Computed values

| crystal | space group | case | functional | result |
|---|---|---|---|---|
| MgBe2Se3 | Cmc21 | temperature: 900, bands: hse06, carriers: electrons, doping: 19 | AMSET without the carriers' screening of phonons (r2SCAN's bands fitted to HSE06's, with spin-orbit coupling) | Seebeck coefficient with 10¹⁹ electrons per cm³ at 900 K by AMSET -526 μV/K; peak power factor with electrons at 900 K by AMSET 30.6 μW/(cm K²); peak power factor with electrons at 900 K by AMSET along the best axis 33.0 μW/(cm K²); ratio of the best axis's peak power factor with electrons at 900 K by AMSET to the worst axis's at that doping 1.1; peak figure of merit with electrons at 900 K for an assumed lattice 1.39 |
| cubic BeCd₃Te₄ | P4̄3m | - | AMSET without the carriers' screening of phonons (r2SCAN's bands fitted to HSE06's, with spin-orbit coupling) | Seebeck coefficient with 10¹⁹ electrons per cm³ at 900 K by AMSET -197 μV/K; rate at which polar phonons scatter electrons in the pure crystal at 900 K 99.0 per ps; share of polar phonons in the pure crystal's scattering of electrons at 900 K 93 % |
| tetragonal MgCu₂SiTe₄ | I4̄2m | - | AMSET without the carriers' screening of phonons (r2SCAN's bands fitted to HSE06's, with spin-orbit coupling) | Seebeck coefficient with 10¹⁹ electrons per cm³ at 900 K by AMSET -391 μV/K; rate at which polar phonons scatter electrons in the pure crystal at 900 K 69.5 per ps; share of polar phonons in the pure crystal's scattering of electrons at 900 K 78 %; conductivity with 10¹⁹ electrons per cm³ at 900 K by AMSET 44 S/cm |
| tetragonal AlGaSb₂ | P4̄m2 | - | AMSET without the carriers' screening of phonons (r2SCAN's bands fitted to HSE06's, with spin-orbit coupling) | Seebeck coefficient with 10¹⁹ electrons per cm³ at 900 K by AMSET -286 μV/K; rate at which polar phonons scatter electrons in the pure crystal at 900 K 18.4 per ps |
| CaMg5O6 | C2/m | temperature: 900, bands: hse06, carriers: electrons, doping: 19 | AMSET without the carriers' screening of phonons (r2SCAN's bands fitted to HSE06's, with spin-orbit coupling) | Seebeck coefficient with 10¹⁹ electrons per cm³ at 900 K by AMSET -280 μV/K; peak power factor with electrons at 900 K by AMSET 1.9 μW/(cm K²); peak power factor with electrons at 900 K by AMSET along the best axis 1.9 μW/(cm K²); ratio of the best axis's peak power factor with electrons at 900 K by AMSET to the worst axis's at that doping 1.0; peak figure of merit with electrons at 900 K for an assumed lattice 0.14 |
| tetragonal Sn₂BeMgP₄ | I4̄ | temperature: 900, carriers: electrons, doping: 19 | AMSET, without screening, in r2SCAN with spin-orbit coupling | Seebeck coefficient with 10¹⁹ electrons per cm³ at 900 K by AMSET -483 μV/K |
| cubic AlIn₇As₈ | F4̄3m | temperature: 900, carriers: electrons, doping: 19 | AMSET, without screening, in r2SCAN with spin-orbit coupling | Seebeck coefficient with 10¹⁹ electrons per cm³ at 900 K by AMSET -103 μV/K |
| monoclinic Ga₂Cu₂Te₃Se | C2 | - | AMSET without the carriers' screening of phonons (r2SCAN's bands fitted to HSE06's, with spin-orbit coupling) | Seebeck coefficient with 10¹⁹ electrons per cm³ at 900 K by AMSET -267 μV/K; rate at which polar phonons scatter electrons in the pure crystal at 900 K 36.9 per ps |
| rhombohedral ULu₆O₁₂ | R3̄ | - | AMSET without the carriers' screening of phonons (r2SCAN's bands fitted to HSE06's, with spin-orbit coupling) | Seebeck coefficient with 10¹⁹ electrons per cm³ at 900 K by AMSET -570 μV/K; rate at which polar phonons scatter electrons in the pure crystal at 900 K 0 per ps; share of polar phonons in the pure crystal's scattering of electrons at 900 K 0.00 % |
| tetragonal Mo₄SrBa₃O₁₆ | P4̄ | temperature: 900, bands: hse06, carriers: electrons, doping: 19 | AMSET without the carriers' screening of phonons (r2SCAN's bands fitted to HSE06's, with spin-orbit coupling) | Seebeck coefficient with 10¹⁹ electrons per cm³ at 900 K by AMSET -593 μV/K; peak power factor with electrons at 900 K by AMSET 0.6 μW/(cm K²); peak power factor with electrons at 900 K by AMSET along the best axis 0.8 μW/(cm K²); ratio of the best axis's peak power factor with electrons at 900 K by AMSET to the worst axis's at that doping 4.8; peak figure of merit with electrons at 900 K for an assumed lattice 0.05 |
| trigonal ZnMgCaAs₂ | P3m1 | temperature: 900, bands: hse06, carriers: electrons, doping: 19 | AMSET without the carriers' screening of phonons (r2SCAN's bands fitted to HSE06's, with spin-orbit coupling) | Seebeck coefficient with 10¹⁹ electrons per cm³ at 900 K by AMSET -450 μV/K; peak power factor with electrons at 900 K by AMSET 42.2 μW/(cm K²); peak power factor with electrons at 900 K by AMSET along the best axis 59.1 μW/(cm K²); ratio of the best axis's peak power factor with electrons at 900 K by AMSET to the worst axis's at that doping 7.2; peak figure of merit with electrons at 900 K for an assumed lattice 1.53 |
| monoclinic AlGaAg₂Se₂S₂ | C2 | - | AMSET without the carriers' screening of phonons (r2SCAN's bands fitted to HSE06's, with spin-orbit coupling) | Seebeck coefficient with 10¹⁹ electrons per cm³ at 900 K by AMSET -234 μV/K; rate at which polar phonons scatter electrons in the pure crystal at 900 K 135.0 per ps |
| orthorhombic UNa₂TeO₇ | Imma | temperature: 900, bands: hse06, carriers: electrons, doping: 19 | AMSET without the carriers' screening of phonons (r2SCAN's bands fitted to HSE06's, with spin-orbit coupling) | Seebeck coefficient with 10¹⁹ electrons per cm³ at 900 K by AMSET -499 μV/K; peak power factor with electrons at 900 K by AMSET 0.6 μW/(cm K²); peak power factor with electrons at 900 K by AMSET along the best axis 1.1 μW/(cm K²); ratio of the best axis's peak power factor with electrons at 900 K by AMSET to the worst axis's at that doping 4.3; peak figure of merit with electrons at 900 K for an assumed lattice 0.05 |
| Lu6WO12 | R-3 | temperature: 900, bands: hse06, carriers: electrons, doping: 19 | AMSET without the carriers' screening of phonons (r2SCAN's bands fitted to HSE06's, with spin-orbit coupling) | Seebeck coefficient with 10¹⁹ electrons per cm³ at 900 K by AMSET -601 μV/K; peak power factor with electrons at 900 K by AMSET 0.2 μW/(cm K²); peak power factor with electrons at 900 K by AMSET along the best axis 0.4 μW/(cm K²); ratio of the best axis's peak power factor with electrons at 900 K by AMSET to the worst axis's at that doping 2.1; peak figure of merit with electrons at 900 K for an assumed lattice 0.02 |
| tetragonal ZnLa₂O₄ | P4₂/ncm | temperature: 900, bands: hse06, carriers: electrons, doping: 19 | AMSET without the carriers' screening of phonons (r2SCAN's bands fitted to HSE06's, with spin-orbit coupling) | Seebeck coefficient with 10¹⁹ electrons per cm³ at 900 K by AMSET -386 μV/K; peak power factor with electrons at 900 K by AMSET 2.3 μW/(cm K²); peak power factor with electrons at 900 K by AMSET along the best axis 3.0 μW/(cm K²); ratio of the best axis's peak power factor with electrons at 900 K by AMSET to the worst axis's at that doping 3.5; peak figure of merit with electrons at 900 K for an assumed lattice 0.18 |
| tetragonal ZnCd₄Se₅ | I4̄ | temperature: 900, bands: hse06, carriers: electrons, doping: 19 | AMSET without the carriers' screening of phonons (r2SCAN's bands fitted to HSE06's, with spin-orbit coupling) | Seebeck coefficient with 10¹⁹ electrons per cm³ at 900 K by AMSET -185 μV/K; peak power factor with electrons at 900 K by AMSET 4.6 μW/(cm K²); peak power factor with electrons at 900 K by AMSET along the best axis 4.6 μW/(cm K²); ratio of the best axis's peak power factor with electrons at 900 K by AMSET to the worst axis's at that doping 1.0; peak figure of merit with electrons at 900 K for an assumed lattice 0.32 |
| tellurobismuthite (Bi₂Te₃) | - | - | AMSET without the carriers' screening of phonons (r2SCAN's bands fitted to HSE06's, with spin-orbit coupling) | Seebeck coefficient with 10¹⁹ electrons per cm³ at 900 K by AMSET -74 μV/K; rate at which polar phonons scatter electrons in the pure crystal at 900 K 93.6 per ps; share of polar phonons in the pure crystal's scattering of electrons at 900 K 84 %; conductivity with 10¹⁹ electrons per cm³ at 900 K by AMSET 491 S/cm |
| tetragonal AlInSb₂ | I4̄2d | - | AMSET without the carriers' screening of phonons (r2SCAN's bands fitted to HSE06's, with spin-orbit coupling) | Seebeck coefficient with 10¹⁹ electrons per cm³ at 900 K by AMSET -318 μV/K; rate at which polar phonons scatter electrons in the pure crystal at 900 K 28.2 per ps |
| CuPt-ordered GaAlAs2 | R3m | - | AMSET without the carriers' screening of phonons (r2SCAN's bands fitted to HSE06's, with spin-orbit coupling) | Seebeck coefficient with 10¹⁹ electrons per cm³ at 900 K by AMSET -280 μV/K; rate at which polar phonons scatter electrons in the pure crystal at 900 K 32.6 per ps; share of polar phonons in the pure crystal's scattering of electrons at 900 K 85 %; conductivity with 10¹⁹ electrons per cm³ at 900 K by AMSET 246 S/cm |
| chalcopyrite MgGeAs₂ | - | temperature: 900, carriers: electrons, doping: 19 | AMSET, without screening, in r2SCAN with spin-orbit coupling | Seebeck coefficient with 10¹⁹ electrons per cm³ at 900 K by AMSET -506 μV/K |
| tetragonal SnGa₄Sb₂Te | I4̄2m | - | AMSET without the carriers' screening of phonons (r2SCAN's bands fitted to HSE06's, with spin-orbit coupling) | Seebeck coefficient with 10¹⁹ electrons per cm³ at 900 K by AMSET -294 μV/K; rate at which polar phonons scatter electrons in the pure crystal at 900 K 16.8 per ps |
| cubic AlIn₃P₄ | P4̄3m | - | AMSET without the carriers' screening of phonons (r2SCAN's bands fitted to HSE06's, with spin-orbit coupling) | Seebeck coefficient with 10¹⁹ electrons per cm³ at 900 K by AMSET -222 μV/K; rate at which polar phonons scatter electrons in the pure crystal at 900 K 49.9 per ps; share of polar phonons in the pure crystal's scattering of electrons at 900 K 96 %; conductivity with 10¹⁹ electrons per cm³ at 900 K by AMSET 192 S/cm |
| orthorhombic In₂BaSb₄ | Pnma | - | AMSET without the carriers' screening of phonons (r2SCAN's bands fitted to HSE06's, with spin-orbit coupling) | Seebeck coefficient with 10¹⁹ electrons per cm³ at 900 K by AMSET -344 μV/K; rate at which polar phonons scatter electrons in the pure crystal at 900 K 103.8 per ps |
| tetragonal Si₂BP | I4̄2d | temperature: 900, bands: hse06, carriers: electrons, doping: 19 | AMSET without the carriers' screening of phonons (r2SCAN's bands fitted to HSE06's, with spin-orbit coupling) | Seebeck coefficient with 10¹⁹ electrons per cm³ at 900 K by AMSET -414 μV/K; peak power factor with electrons at 900 K by AMSET 59.9 μW/(cm K²); peak power factor with electrons at 900 K by AMSET along the best axis 75.7 μW/(cm K²); ratio of the best axis's peak power factor with electrons at 900 K by AMSET to the worst axis's at that doping 2.7; peak figure of merit with electrons at 900 K for an assumed lattice 2.11 |